Simulation summary

optB88-vdW run on N3Y2Zr in I4/mmm finished: density of states N(E) averaged over approximately EF ± 0.4 eV = 0.194 states/eV per atom
r2SCAN run on Br7Mn2Rb3 in I4/mmm, neutral V_Br (site 1 of 3), 24-atom supercell (remark: not the ground state) finished: average outward displacement of the defect's nearest neighbors = 0.314 angstrom, maximum atomic displacement in the host lattice = 0.314 angstrom
r2SCAN run on distrontium cuprate (Sr2CuO3) in Immm, Se_O (next to 2 Cu), site fraction 1/15 finished: density of states N(E) averaged over approximately EF ± 0.4 eV = 0.132 states/eV per atom
r2SCAN run on Mg3PtSi2Y3 in P-62m, neutral Pt_Mg, 27-atom supercell finished: density of states N(E) averaged over approximately EF ± 0.4 eV = 0.400 states/eV per atom
PBEsol run on LaRh4Sc5 in P4/mmm, neutral Sc_Rh (site 2 of 2), relative to the pure elements, supercell of 40 atoms finished: formation energy = 2.99 eV
SG4 run on Sc8SiAs3Te4 in R-3m, I substituting for Te (site 1 of 2), 1 in 8 finished: density of states N(E) averaged over approximately EF ± 0.4 eV = 0.439 states/eV per atom
HISS run on (110)-oriented BCaN3Sr2 surface in P4/mmm, thickness t = 5.2 Å finished: ionisation energy = 3.43 eV
r2SCAN run on (100)-oriented Ge2MnNiY surface in I-4m2, thickness t = 8.0 Å finished: magnetization M = 0.81 μ_B/atom
SOGGA run on Ti16Al15Ge in I4/mmm finished: density of states N(E) averaged over approximately EF ± 0.4 eV = 0.876 states/eV per atom
HSE06 run on Bi2Cs4O5 in Cm finished: Bi–neighbour distance averaged over the 3 closest atoms = 2.050 angstrom
r2SCAN run on ScTi5Co6 in Immm, (001) surface, 12.6 Å film (remark: doubtful) finished: magnetization M = 0.24 μ_B/atom
r2SCAN run on Zr4Zn3Al in P4/mmm finished: calculated energy band gap = 0.00 eV
N12 run on NbRh, slab cut parallel to the (101) plane, thickness t ≈ 11 Å finished: density of states N(E) averaged over approximately EF ± 0.2 eV = 0.759 states/eV per atom
PET-OMat-S (machine-learned potential) run on (111)-oriented L12 Fe3Ni surface, thickness t = 8.0 Å finished: surface formation energy = 2.24 J/m²
r²SCAN+rVV10 run on La2O7TiZr in Imma, neutral La_Ti, 44-atom supercell finished: total magnetic moment per cell = 0.998 Bohr magnetons, maximum local spin moment = 0.301 Bohr magnetons
PBEsol run on AgCd6SrZn3 in P-6m2 finished: volume = 20.7 A^3/atom
HSE06 run on BaZnAl3 in I-4m2, (100) surface, 6.7 Å film (remark: doubtful: it includes the strain energy of another functional's geometry) finished: surface formation energy = 0.89 J/m²
r2SCAN run on Ba2SrV2O8 in R-3m, neutral V vacancy, 26-atom cell, from the pure elements (remark: doubtful: the cell's symmetry or starting geometry may have kept it from a lower structure) finished: formation energy = 14.17 eV
r2SCAN run on (110)-oriented Mg3Ni4Sc surface in P4/mmm, thickness t = 8.7 Å finished: electron work function = 3.93 eV
HSEsol run on As2Li3Y, slab cut parallel to the (10-10) plane, thickness ≈ 11 Å, indices referred to the ordered cell, Ag substituted for the outermost Li finished: electron affinity = 4.60 eV
PBEsol run on Au3Ba2Ge4Mg in P-4m2, Si_Ge (site 1 of 3), site fraction 1/16 finished: substitution energy E_sub = 0.11 eV
r²SCAN+SOC run on TaMo in Pmmm finished: density of states N(E) averaged over approximately EF ± 0.2 eV = 0.617 states/eV per atom
PBEsol run on GaGeLaRh2 in I4mm, Sn_Ga, site fraction 1/5 finished: substitution energy E_sub = 0.39 eV
r2SCAN run on AuInScZn in F-43m finished: cell parameter a = 6.666 angstrom
r2SCAN run on Nb3PS6 in P2_1/m finished: density of states N(E) averaged over approximately EF ± 0.4 eV = 0.416 states/eV per atom
HSE06 run on Ir2Mo, slab cut parallel to the (001) plane, film thickness ca. 11 Å, {0001} surface in the underlying hexagonal setting, Rh substitution at the outermost Ir positions finished: electron work function = 4.73 eV
mBEEF run on CuNb2Sb3 in P-4m2 finished: density of states N(E) averaged over approximately EF ± 0.4 eV = 0.558 states/eV per atom
HSE06 run on B2Pt3 in R-3c, N_B, site fraction 1/16 finished: density of states N(E) averaged over approximately EF ± 0.4 eV = 0.174 states/eV per atom
HSE06 run on Ag2GeSbS4 in Pmn21, (010) surface, 12.0 Å film finished: density of states N(E) averaged over approximately EF ± 0.2 eV = 0.118 states/eV per atom
r²SCAN+rVV10 run on (101)-oriented AgIn4Rh5 surface in P4/mmm, thickness t = 9.4 Å finished: electron work function = 4.01 eV
PBEsol run on CuInRhZr, slab cut parallel to the (110) plane, thickness ≈ 9 Å, Au substituted for the outermost Cu finished: electron work function = 4.18 eV
HSE03 run on Au3Ni in P4/mmm finished: calculated energy band gap = 0.00 eV